diamond cubic Si (Fd-3m), osmium interstitial (Os_i), charge 0, spin 1, about Td symmetry, nucleus: Os with 10 Si at 2.45 to 2.72 Å, part of the defect and with the most spin by hybrid DFT (HSE06) (remark: transition-metal guests' couplings missed their lab check; much of the isotropic part may be the PAW potential's error; the PAW potential made test molecules' isotropic parts too large; the orbital term is left out, and may be large; the isotropic part lacks core polarization; in a test radical the isotropic part was over 25% off the all-electron value) => ¹⁸⁹Os isotropic hyperfine coupling constant -159 MHz